When trigonal AlSc4BN6 [P3m1, #156] (at the lattice parameters of Ga4AlBN6) is calculated with r²SCAN, the hole conductivity effective mass (directional harmonic mean) is 1.499 m₀. When hexagonal Mg4As2Te [P-6m2, #187] is calculated with revPBE+D3(BJ), the lowest ω_opt(Γ) (< 0 if imaginary) is -115.6 cm⁻¹. Experiment gives CdLiP (F-43m) a band gap of 1.3 eV (half-Heusler). We ran GGA-PBEsol on half-Heusler CdLiP and found that its calculated minimum direct energy gap is 0.651 eV. When monoclinic NiCoFe2 [Cm, #8] is calculated with GGA-PBE, the D(E) averaged from about 0.2 eV below to about 0.2 eV above EF is 0.899 states/eV per atom, the mean Fermi speed is 2.648 10⁵ m/s, the spin polarization near EF is -62.59 % and the maximum spin magnetic moment on a single atom is 2.588 μ_B. We ran LDA on hexagonal Bi2In2LuAs [P-6m2, #187] and found that its volume per atom is 34.7 A^3/atom. We ran WC on hexagonal AgCo [P-6m2, #187] (uniaxial strain ∥ [1-100]: -3.6%) and found that its D(E) averaged from about 0.2 eV below to about 0.2 eV above EF is 1.161 states/eV per atom, its mean Fermi speed is 2.953 10⁵ m/s, its spin polarization near EF is -75.22 % and its maximum spin magnetic moment on a single atom is 1.753 μ_B. When trigonal AlGa2In3N6 [P3m1, #156] is calculated with PBE+D3(BJ) (remark: doubtful: the gap is so narrow that the bands may be inverted), the average electron effective mass is 0.08 m₀. In experiments on unstrained Bi2Te3 (tetradymite, R-3m), the electron mass is 0.58 m_e (density-of-states). We ran optB86b-vdW on rhombohedral bismuth telluride (Bi2Te3) [R-3m, #166] ((0001) biaxial strain, ε = -0.75%) (remark: doubtful: the gap is so narrow that the bands may be inverted) and found that its average electron effective mass is 0.08 m₀. We ran rev-vdW-DF2 on orthorhombic ordered Sn0.5Ge0.5Te [Pmn2_1, #31] (4 GPa) and found that its maximum first-shell bond length around germanium is 2.805 Å and its relative volume change is -10.28 %. Experiment gives Mg0.2Zn0.8O (alloy, wurtzite, P63mc) an optical gap of 3.75 eV (film, 300 K, nominal composition, Mg fraction 0.1725 by EDX, Tauc plot of absorption). When tetragonal ordered Mg0.2Zn0.8O [I-4m2, #119] is calculated with HSE, the calculated VBM–CBM gap is 2.77 eV. We ran SevenNet-0 (machine-learned potential) on PbSiO4 [F-43m] and found that its polycrystalline P-wave velocity is 4.695 km/s, its transverse elastic wave velocity in the polycrystal is 1.883 km/s and its ΘD (elastic) is 217.0 K. We ran SCAN on tetragonal AlCuNiCo [P4mm, #99] and found that its D(E) averaged from about 0.2 eV below to about 0.2 eV above EF is 0.560 states/eV per atom, its mean Fermi speed is 4.046 10⁵ m/s, its spin polarization near EF is -32.24 % and its maximum spin magnetic moment on a single atom is 1.763 μ_B. We ran GGA-PBE on trigonal InNi3Mg8 [P-3c1, #165] and found that its E_form is -0.13 eV atom⁻¹. When rhombohedral Si5CGe4 [R3m, #160] ((0001) biaxial strain, ε = +3%) is calculated with SevenNet-0 (machine-learned potential), the volume per atom is 20.2 A^3/atom. When rhombohedral RuLaSr2O6 [R-3, #148] is calculated with PW91 (remark: not the ground state), the magnetic moment per atom is 0.30 Bohr magnetons per atom. We ran SevenNet-l3i5 (machine-learned potential) on orthorhombic Pb4Au [Ccce, #68] (initial structure: Aea2 (No. 41)) and found that its volume per atom is 29.6 A^3/atom. When rhombohedral ordered HTa0.5Nb0.5O3 [R3, #146] is calculated with SevenNet-0 (machine-learned potential), the E_form is -1.95 eV atom⁻¹. We ran PBE+U on monoclinic Al2Cr2HgO7 [C2/c, #15] and found that its maximum spin magnetic moment on a single atom is 2.940 μ_B. When trigonal GeSi5 [P3m1, #156] (3 GPa) is calculated with GGA-PBEsol, the volume per atom is 19.9 A^3/atom. We ran revPBE on cubic FeCo3 [Pm-3m, #221] (at the lattice parameters of Pt3Fe) and found that its calculated VBM–CBM gap is 0.00 eV. We ran MACE-MPA-0 (machine-learned potential) on monoclinic CdBa2O3 [C2/c, #15] and found that its bulk modulus B is 54 GPa. When rhombohedral bismuth ferrite (BiFeO3) [R3m, #160] is calculated with GGA-PBEsol (remark: doubtful: it includes the strain energy of another functional's geometry), the E_form is -1.22 eV atom⁻¹. We ran PBE+D3(BJ) on trigonal ordered TlGaS0.5Se1.5 [P3m1, #156] and found that its unit-cell parameter a is 3.914 Å, its cell length c is 16.05 Å, its mass density is 6.376 g/cm^3, its mean nearest-neighbour (NN) spacing is 2.573 Å, its shortest bond length from Ga to its first coordination sphere is 2.521 Å and its maximum first-shell bond length around gallium is 2.634 Å. We ran PET-MAD-S 1.6 (machine-learned potential) on orthorhombic ordered CsCl0.25Br0.75 [Cmmm, #65] (-1.5% (001) biaxial strain, out-of-plane dimension fixed) and found that its elastic strain energy is 2.169 meV per atom and its mean in-plane normal stress in the tension-positive convention is -0.613 GPa.